Computed values

HfPd4Al3 intermetallic (R-3m, no. 166), (11-20)-oriented surface, 4.4 Å slab by HSE06 → theoretical bandgap 0.0 eV
magnesium indium vanadium chloride MgInVCl6 (P312, no. 149), neutral Vac_Cl defect, 27-atom cell, μi = μi(pure element) by PBEsol → formation energy E_f 2.3 eV
ScTaGa intermetallic (P4/nmm, no. 129), (100)-oriented surface, 9.7 Å slab by HSE06 → electronic density of states near the Fermi level (within about 0.2 eV) 0.636 states/eV per atom
Y2In5Sn (Pbam) by r2SCAN → electronic density of states near the Fermi level (within about 0.4 eV) 0.404 states/eV per atom
InAl3N2As2 (P3m1, no. 156) by PBEsol (remark: without LO-TO splitting) → highest Γ-point phonon frequency 667 1/cm
Sc3Rh2PdGa3 intermetallic (P31m, no. 157), neutral Sc_Rh defect, 27-atom supercell by rev-vdW-DF2 → electronic density of states near the Fermi level (within about 0.4 eV) 0.654 states/eV per atom
Ba4SeTe3 (Cmmm, no. 65), Sb_Se defect, 1 in every 4 substituted by PBEsol → total spin magnetic moment of the cell 1 μB, maximum spin magnetic moment on a single atom 0.496 μB
Nb2Mo3WCr2N4 (I4mm, no. 107) by SCAN+rVV10 (remark: doubtful) → net spin moment 0.3 μB/atom
La2IrAg intermetallic (R-3m, no. 166), (11-20)-oriented surface, 8.4 Å slab by vdW-DF-cx → electronic density of states near the Fermi level (within about 0.2 eV) 0.515 states/eV per atom
Cu3AlGa2Te6 (P31m) by PBEsol → formation enthalpy -0.2 eV per atom
CoPdGe2Si2 (R3m, no. 160), Sn_Si defect (4-fold site), 1 in every 8 substituted by PBEsol → electronic density of states near the Fermi level (within about 0.4 eV) 0.307 states/eV per atom
yttrium rhodium aluminum germanide Y2RhAl4Ge2 (I4/mmm, no. 139), (100)-oriented surface, 4.2 Å slab by PBEsol → surface energy 1.5 J/m2
Ca4Mg2CoRh3 intermetallic (C2, no. 5) by MACE-MPA-0 (machine-learned potential) → mean atomic volume 22 Å³ per atom
FePd5Cu6 (Immm) by GAM → net spin moment 0.3 μB/atom
Nb4Sn3 intermetallic (I4/mmm, no. 139), neutral Sn_Nb defect (14-fold site), 35-atom cell, Nb-rich growth conditions by PBEsol → formation energy E_f 2.1 eV
Ta2Si (I4/mcm), Pb substituting for Si, 1 in 8 by PET-OMAD-S (machine-learned potential) → substitution energy 4.4 eV